Calculated properties

alpha-quartz silica (space group P3221), V_Si–H_i, charge -1, C1 symmetry, local vibrational mode: the 3rd highest of 3, mainly a stretch of O-O, in a phonon gap by RPBE at r²SCAN's lattice (remark: its lab check passed, but had no case like this; may depend on the cell's size and k-points) => harmonic wavenumber ν̃ 898 cm^-1
rhenium (space group P63/mmc), silver on a rhenium site at an I2-type (0001) stacking fault by r2SCAN meta-GGA (remark: this method missed its lab check) => change in fault energy per 1% of sites, estimated for a dilute random solid solution 7.8 mJ/m²
wurtzite Ga0.75Sc0.25N doped with 16.7% Y on the cation sites, stress-free, Ga28Sc12Y8N48 SQS supercell, one configuration, monodomain by DFT (PBEsol) (remark: not checked against measurements) => second-order elastic constant C11 235 GPa, second-order elastic constant C12 133 GPa, second-order elastic constant C13 118 GPa, second-order elastic constant C33 175 GPa, second-order elastic constant C44 68 GPa
the gas-phase ion-pair formation e⁻ + GaBrI → GaI⁺ + Br⁻ + e⁻ by r²SCAN-D4//ωB97X-D3(BJ) (remark: not checked against measurements) => reaction threshold energy from thermochemistry at 0 K 7.63 eV
Cl substituting for Ir at the coincidence interface of IrAl(110) with Ta-terminated WC-type TaN(0001), Γ = 1/1.14 atoms/nm², 9:16 interface supercell, twisted by 5.9°, TaN lattice strained -0.4% and -4.2% by DFT (PBEsol) (remark: the same calculation in r2SCAN missed its lab check; an idealized interface, with no sites tried inside the TaN; the conductor would break within itself first) => solute-induced change in the work of separation per solute atom in the Rice-Wang model, solute on the IrAl side after fracture (negative = embrittling) -2.89 eV
P63mc phase of GaN incorporating 1.2×10²¹ Mg atoms per cm³ in place of 2.78% of its Ga atoms, periodic dopants in charge state q = 0, undoped lattice parameters from r2SCAN, w/o SOC by r2SCAN meta-GGA (remark: not checked against measurements) => Fermi energy measured down from the top of the valence band in the dopant-free host with as many holes and a uniform neutralizing background 0.159 eV
an isolated pair of neutral Al and Ar atoms, lowest electronic state found, relative to the separate atoms by scalar-relativistic ωB97M-V (remark: not checked against measurements) => interaction energy at a separation of 1.5 Å 11.15 eV, interaction energy at a separation of 1.6 Å 7.714 eV, interaction energy at a separation of 1.8 Å 3.857 eV, interaction energy at a separation of 2 Å 2.036 eV, interaction energy at a separation of 2.2 Å 1.107 eV, interaction energy at a separation of 2.4 Å 0.600 eV
InPd3 (space group Pm-3m) by DFT (PBEsol) (remark: not checked against measurements) => total Fermi surface area, summed over both spins 32.1 Å⁻², mean Fermi velocity v_F 5.44 ×10⁵ m/s, density of states at the Fermi level 0.829 states/(eV atom)
amorphous InGaZnO4, Zn atom (bonded to 4 O; to 5 O without the defect; 2.32 Å from the defect) at an O vacancy (charge +2; the missing O was bonded to 1 Ga and 3 Zn; nearest metals Zn at 2.1 Å, Zn at 2.1 Å, Ga at 2.1 Å, Zn at 2.3 Å and Ga at 3.1 Å) by r2SCAN meta-GGA (remark: not checked against measurements; a learned potential made the glass; without the cell's charged background, about 0.2 eV higher per unit of positive charge; with the core hole its sign may differ) => ΔE_B(Zn 1s, initial state) with respect to the pristine-film Zn average 0.05 eV, Zn 1s binding energy shift without final-state effects, relative to the same atom in the absence of the defect 0.04 eV
Ag–Cs pair (neutral atoms, isolated), lowest state identified, atoms colliding head-on, vs. initial relative kinetic energy by scalar-relativistic CCSD(T) (remark: not checked against measurements) => closest-approach distance at 1 eV 2.231 Å, closest-approach distance at 3 eV 2.060 Å, closest-approach distance at 10 eV 1.796 Å, closest-approach distance at 30 eV 1.529 Å, closest-approach distance at 100 eV 1.240 Å, closest-approach distance at 300 eV 0.994 Å
the reaction SiHI2* → SiI2* + H* on Si-terminated NbSi2(10-12) by harmonic transition-state theory on r²SCAN+rVV10//rev-vdW-DF2 (remark: the same calculation in rev-vdW-DF2 missed its lab check on barriers) => log10 of the forward rate constant in s⁻¹ at 200 °C 11.3, log10 of the forward rate constant in s⁻¹ at 300 °C 11.6, log10 of the forward rate constant in s⁻¹ at 400 °C 11.8
Hf(NH2)(HF)F/HfN(100) with mixed Hf/N termination by rev-vdW-DF2 (remark: the program warned about an electronic state; some starts fell apart, so it may be short-lived) => d(Hf_ads–N_surf), shortest 2.07 Å, shortest bond from adsorbate Hf to surface Hf 3.12 Å, d(F_ads–Hf_surf), shortest 2.29 Å, d(N_ads–Hf_surf), shortest 2.33 Å, longest Hf-F bond length in the adsorbate 2.39 Å, F–H bond length in the adsorbate 0.97 Å